Computed values

| Crystal | Case | Theory | Remark | s-orbital spin population in the atom's PAW sphere [electrons] | p-orbital spin population in the atom's PAW sphere [electrons] |
|---|---|---|---|---|---|
| amorphous InGaZnO4 | O atom (neighbours Zn at 1.87 Å (which has 4 O), Zn at 2.01 Å (4 O), Zn at 2.07 Å (6 O), In at 2.14 Å (6 O); 2.59 Å from the defect) at interstitial H (charge 0; as H on metal; nearest metals Zn at 1.9 Å, In at 2.7 Å, Ga at 2.9 Å, Ga at 3.2 Å and In at 3.2 Å) | LAK on r²SCAN geometries | a learned potential made the glass; the structure isn't a minimum in HSE06; this form is never the stable one in HSE06 | 0.002 | 0.045 |